Task: estimate the GGA-PBE result for WVS₂Te₂ [P-6m2] (at the lattice parameters of WMoS₂Te₂).
Answer: near-Fermi-level density of states (DOS, window half-width ≈ 0.2 eV) 0.360 states/eV per atom, DOS spin polarization near EF -39.85 % and maximum atom-resolved spin moment 0.961 Bohr magnetons

Q: What does r²SCAN give for rutile WO2 [P42/mnm]?
A: The near-Fermi-level density of states (DOS, window half-width ≈ 0.2 eV) is 0.243 states/eV per atom.

Q: What does SCAN give for CaZn2Sb2 [P-3m1] (at 6 GPa) (remark: doubtful)?
A: The near-Fermi-level density of states (DOS, window half-width ≈ 0.2 eV) is 0.032 states/eV per atom.

Task: estimate the GGA-PBEsol result for ZrTaC₂ [R-3m].
Answer: near-Fermi-level density of states (DOS, window half-width ≈ 0.2 eV) 0.284 states/eV per atom and ⟨vF⟩ 7.230 10⁵ m/s

Q: What does r2SCAN+rVV10 give for IrNi [Cmmm]?
A: The near-Fermi-level density of states (DOS, window half-width ≈ 0.2 eV) is 1.599 states/eV per atom and the ⟨vF⟩ is 3.231 10⁵ m/s.

Q: What does revTPSS give for PdHg [P2₁3]?
A: The near-Fermi-level density of states (DOS, window half-width ≈ 0.2 eV) is 0.432 states/eV per atom.

Task: estimate the GGA-PBEsol result for V₂MoRu [Fm-3m] (at 4.5 GPa).
Answer: near-Fermi-level density of states (DOS, window half-width ≈ 0.2 eV) 0.518 states/eV per atom

Q: What does PW91 give for Pt₂PdNiSi₄ [Pm] (under biaxial strain of +1.5% in the (001) plane, other dimensions fixed)?
A: The near-Fermi-level density of states (DOS, window half-width ≈ 0.2 eV) is 0.263 states/eV per atom.

Task: estimate the r2SCAN+SOC result for Pd3Au [I4/mmm].
Answer: near-Fermi-level density of states (DOS, window half-width ≈ 0.2 eV) 1.272 states/eV per atom

Q: What does GGA-PBEsol give for Mg₂Sc [P6₃/mmc] (at the lattice parameters of Mg₂Y)?
A: The near-Fermi-level density of states (DOS, window half-width ≈ 0.2 eV) is 1.187 states/eV per atom.

Task: estimate the RPBE result for Ge2SiC [Pmm2] (-2% uniaxial strain along [010]).
Answer: near-Fermi-level density of states (DOS, window half-width ≈ 0.2 eV) 0.236 states/eV per atom and ⟨vF⟩ 9.133 10⁵ m/s

Task: estimate the PBE+rVV10L result for TaAsF [P3m1].
Answer: near-Fermi-level density of states (DOS, window half-width ≈ 0.2 eV) 0.292 states/eV per atom and ⟨vF⟩ 7.171 10⁵ m/s

Task: estimate the GGA-PBEsol result for PdNiGeSi [Pmm2].
Answer: near-Fermi-level density of states (DOS, window half-width ≈ 0.2 eV) 0.290 states/eV per atom and ⟨vF⟩ 6.492 10⁵ m/s

Task: estimate the GGA-PBEsol result for V₃Mn₃Sn₂ [P-6m2] (biaxial ε∥ = +1.6%, (0001) plane).
Answer: near-Fermi-level density of states (DOS, window half-width ≈ 0.2 eV) 0.816 states/eV per atom, DOS spin polarization near EF 24.23 %, maximum atom-resolved spin moment 1.277 Bohr magnetons, energy difference ΔE with respect to the unstrained lattice 2.954 meV per atom and direction-averaged in-plane stress σip (positive for tension) 2.578 GPa

Q: What does GGA-PBEsol give for Mn₅FeSn₂ [Amm2] (at 15 GPa) (remark: doubtful)?
A: The near-Fermi-level density of states (DOS, window half-width ≈ 0.2 eV) is 0.751 states/eV per atom and the DOS spin polarization near EF is 31.70 %.

Task: estimate the r²SCAN result for SnSi4C [P3m1] (+0.8% biaxial strain in the (0001) plane) (remark: doubtful).
Answer: near-Fermi-level density of states (DOS, window half-width ≈ 0.2 eV) 0.144 states/eV per atom

Task: estimate the rev-vdW-DF2 result for ordered TaAs₀.₅P₀.₅ [Imm2] (remark: doubtful: the average over energy may be far from the value at the Fermi level itself, and can even change the other way).
Answer: near-Fermi-level density of states (DOS, window half-width ≈ 0.2 eV) 0.139 states/eV per atom

Q: What does r²SCAN give for an isolated sheet of MoNbTe₄?
A: The near-Fermi-level density of states (DOS, window half-width ≈ 0.2 eV) is 0.627 states/eV per atom.

Task: estimate the r2SCAN+rVV10 result for PdMoSe₄ [P2/m].
Answer: near-Fermi-level density of states (DOS, window half-width ≈ 0.2 eV) 0.611 states/eV per atom

Task: estimate the GGA-PBEsol result for D022 TiAl₃.
Answer: near-Fermi-level density of states (DOS, window half-width ≈ 0.2 eV) 0.433 states/eV per atom, ⟨vF⟩ 4.697 10⁵ m/s, orientationally averaged unscreened plasma frequency 4.231 eV, ħω_p,ab 4.358 eV, free-carrier plasma energy in the c direction 3.965 eV and direction-averaged ρλ 14.41 10⁻¹⁶ Ω m²

Q: What does GGA-PBEsol give for VSnS₄ [Cmmm] (at 6 GPa)?
A: The near-Fermi-level density of states (DOS, window half-width ≈ 0.2 eV) is 0.343 states/eV per atom, the DOS spin polarization near EF is 57.81 % and the maximum atom-resolved spin moment is 1.048 Bohr magnetons.

Q: What does AM05 give for Co5Cu3 [P-6m2] (-1.2% biaxial strain in the (0001) plane)?
A: The near-Fermi-level density of states (DOS, window half-width ≈ 0.2 eV) is 0.849 states/eV per atom, the DOS spin polarization near EF is -61.54 % and the maximum atom-resolved spin moment is 1.639 Bohr magnetons.

Q: What does GGA-PBE give for an isolated sheet of WPt₂S₆?
A: The near-Fermi-level density of states (DOS, window half-width ≈ 0.2 eV) is 0.617 states/eV per atom.

Measurements on Re (P63/mmc) find a melting point of 3453 K (ε).
Task: estimate the r²SCAN result for hexagonal close-packed Re.
Answer: near-Fermi-level density of states (DOS, window half-width ≈ 0.2 eV) 0.802 states/eV per atom, ⟨vF⟩ 5.713 10⁵ m/s and temperature of fusion (T_fus) 2731 K

Task: estimate the rSCAN result for V₂NbN₃ [P-6].
Answer: near-Fermi-level density of states (DOS, window half-width ≈ 0.2 eV) 0.263 states/eV per atom

Q: What does GGA-PBEsol give for C15 NbCr₂ [Fd-3m]?
A: The near-Fermi-level density of states (DOS, window half-width ≈ 0.2 eV) is 1.084 states/eV per atom.

Q: What does GGA-PBE give for TiWRu₂ [P4/mmm]?
A: The near-Fermi-level density of states (DOS, window half-width ≈ 0.2 eV) is 0.723 states/eV per atom and the ⟨vF⟩ is 4.494 10⁵ m/s.

Task: estimate the rSCAN result for Ge₂SbGaTe₅ [P3m1].
Answer: near-Fermi-level density of states (DOS, window half-width ≈ 0.2 eV) 0.248 states/eV per atom

Q: What does GGA-PBE give for BC₂As [Pmm2] (biaxial ε∥ = +1%, (100) plane)?
A: The near-Fermi-level density of states (DOS, window half-width ≈ 0.2 eV) is 0.019 states/eV per atom.

Q: What does GGA-PBEsol give for Cu₆Ir₃Pt [P-6m2] (at 4 GPa)?
A: The near-Fermi-level density of states (DOS, window half-width ≈ 0.2 eV) is 0.926 states/eV per atom.

Q: What does PBE+D3(BJ) give for MoReS3Se [P3m1] (-3% biaxial strain in the (0001) plane)?
A: The near-Fermi-level density of states (DOS, window half-width ≈ 0.2 eV) is 0.252 states/eV per atom, the energy difference ΔE with respect to the unstrained lattice is 21.21 meV per atom and the direction-averaged in-plane stress σip (positive for tension) is -7.362 GPa.

Q: What does DFT-LDA give for ScIn₂P₂Sb [P-6m2]?
A: The near-Fermi-level density of states (DOS, window half-width ≈ 0.2 eV) is 0.400 states/eV per atom.